First-principles data

Formula & Symmetry & System & Functional & Result \\
\hline
IrNiGe$_{2}$Si$_{2}$ & R$\bar{3}$m & Al atom occupying a Ge lattice site (Al$_{\mathrm{Ge}}$), sublattice concentration 1/8 & revTPSS & density of states within about 0.4 eV of the Fermi energy 0.300 states/eV per atom \\
Fe$_{2}$Pt & Pnma & neutral Pt-on-Fe antisite (Pt$_{\mathrm{Fe}}$) (site 2 of 2), 24-atom simulation cell & r2SCAN meta-GGA & density of states within about 0.4 eV of the Fermi energy 0.624 states/eV per atom; spin polarisation in the vicinity of the Fermi level -60.00 %; total magnetic moment per cell 48.55 μ_B; largest on-site spin moment 3.207 μ_B \\
Hf$_{2}$ZrIn$_{3}$ & - & (010)-oriented slab, approximately 13 Å in thickness, {110}-oriented in the parent tetragonal frame, tin in place of the outermost indium & HSEsol+SOC & calculated electronic band gap 0.00 eV \\
Na$_{2}$Li$_{2}$PbSb$_{2}$ & - & (10$\bar{1}$1)-oriented slab, approximately 8 Å thick, indexed in the ordered unit cell, with Cu on the outermost Li sites & HSEsol & calculated minimum vertical band gap 0.854 eV \\
Ca$_{2}$MgPt$_{4}$Si$_{3}$ & P$\bar{4}$m2 & neutral Si-on-Pt antisite (Si$_{\mathrm{Pt}}$) (site 2 of 3), 30-atom simulation cell & r2SCAN meta-GGA & density of states within about 0.4 eV of the Fermi energy 0.440 states/eV per atom \\
Hf2ZrCN2 & C2/m & O substituting for N, 1 in 10 & GGA-PBEsol & ΔE$_{sub}$ -1.40 eV \\
Sc$_{5}$AsTe$_{5}$ & C2/m & (100) surface plane, 18.1 Å thick & GGA-PBEsol & specific surface energy 1.03 J m⁻² \\
VRh$_{5}$ & Cmmm & - & r2SCAN meta-GGA & cell parameter a 3.783 Å; b 11.29 Å; lattice parameter c 3.805 Å; mass density 11.56 g/cm3; ⟨d$_{NN}$⟩ 2.631 Å; closest atom–atom distance 2.619 Å \\